Formula & Symmetry & Case & Theory & Remark & Result \\
\hline
Ag5Cu3 & C2/m, #12 & (100)-oriented surface, film 13.5 angstroms in thickness & HSE & doubtful: it includes the strain energy of another functional's geometry & surface energy σ 1.02 J m⁻² \\
Sr2PdZn & R3m, #160 & - & vdW-DF3-opt2 & doubtful & average electron speed at the Fermi level 4.392 10⁵ m/s \\
NbSe2IBr & P-1 & - & DFT-LDA & doubtful & harmonic mean of the directional hole effective masses 1.420 m₀ \\
Sr2Pd3AgBi4 & P-4m2, #115 & neutral Va_Sr center, calculated in a cell of 30 atoms & r²SCAN & - & D(E) averaged from about 0.4 eV below to about 0.4 eV above EF 0.458 states/eV per atom \\